Computed values

The hydrogen-oxygen pair (Hᵢ–Oᵢ) in bixbyite In₂O₃ (No. 206) (charge +1) was studied in DFT-r2SCAN (remark: such values missed their lab check, which had only other elements), where its initial-state In 3d binding-energy shift from the perfect crystal (one atom 2.1 Å from the defect's centre) equals 0.70 eV, its initial-state In 3d binding-energy shift from the perfect crystal (one atom 2.6 Å from the defect's centre) equals 0.24 eV, its initial-state In 3d binding-energy shift from the perfect crystal (one atom 2.8 Å from the defect's centre) equals 0.61 eV, its initial-state In 3d binding-energy shift from the perfect crystal (one atom 3.4 Å from the defect's centre) equals 0.40 eV, its initial-state In 3d binding-energy shift from the perfect crystal (one atom 3.5 Å from the defect's centre) equals 0.42 eV and its initial-state In 3d binding-energy shift from the perfect crystal (one atom 3.9 Å from the defect's centre) equals 0.57 eV. Within DFT-r2SCAN, the aluminum-vacancy pair (Al_Zn–V_In) in ZnGaInO₄ (No. 10) (Ga and Zn ordered in rows, charge -2, on the In site with 6 O at 2.15 to 2.21 Å) (remark: such values missed their lab check, which had only other elements) is found to have an initial-state In 3d binding-energy shift from the perfect crystal (one atom 2.8 Å from the defect's centre) of -0.85 eV, an initial-state In 3d binding-energy shift from the perfect crystal (mean over 2 atoms 3.6 Å from the defect's centre) of -0.84 eV and an initial-state In 3d binding-energy shift from the perfect crystal (mean over 2 atoms 4.4 Å from the defect's centre) of -0.97 eV. The hydrogen-hydrogen pair (Hᵢ–Hᵢ) in CuAu-type In₀.₅Ga₀.₅As (In and Ga in alternate (001) planes (the real alloy is mostly random), charge 0) was studied in DFT-r2SCAN (remark: such values missed their lab check, which had only other elements; one k-point can split like atoms by about 0.3 eV), where its initial-state In 3d binding-energy shift from the perfect crystal (mean over 2 atoms 2.9 Å from the defect's centre) equals 0.04 eV, its initial-state In 3d binding-energy shift from the perfect crystal (mean over 2 atoms 3.0 Å from the defect's centre) equals 0.03 eV, its initial-state Ga 2p binding-energy shift from the perfect crystal (mean over 2 atoms 3.0 Å from the defect's centre) equals 0.07 eV and its initial-state Ga 2p binding-energy shift from the perfect crystal (mean over 4 atoms 5.1 Å from the defect's centre) equals -0.07 eV.